DFT results

cubic strontium fluoride (111) surface, 13.2 Å thick; HSE06@PBE; electron affinity: 1.06 eV
MoW2S3Se3, atomically thin sheet; r²SCAN (remark: doubtful); electron affinity: 4.21 eV
Ge3Si3N8 in R3, O substituting for N (next to 2 Ge and 1 Si), 1 in 16; LAK; net spin moment of the cell: 1 μB; largest spin moment on one atom: 0.362 μB
TiSi in Cmmm, neutral Ti vacancy, under +0.8% of biaxial strain in the (010) plane, 32-atom cell, Si-rich; PET-OMat-S (machine-learned potential); formation energy: 0.35 eV
SrBiSbO6 (11-20) surface in P312, 5.4 Å thick; PBEsol; computed smallest direct gap: 1.349 eV
MgTiTa2O8 in P2, tantalum-site niobium (Nb_Ta) (6-fold site), site fraction 1/4; r²SCAN; computed widest gap near the Fermi level: 3.109 eV; computed gap between filled and empty levels: 3.109 eV
GeSi4C in Cm, carbon-site nitrogen (N_C), site fraction 1/6; PBE; substitution energy: -0.36 eV
Zn3CdCl6Br2 in P3m1; HSE06@PBE; computed band gap: 4.30 eV